{"compound": "isokite (CaMgPO4F)", "system": "+2.25% shear deformation between [100] and [010]", "method": "r²SCAN", "mean NN distance [Å]": 1.713, "shortest Mg–neighbor distance in the first coordination shell [Å]": 1.879, "maximum first-shell bond length around magnesium [Å]": 2.129}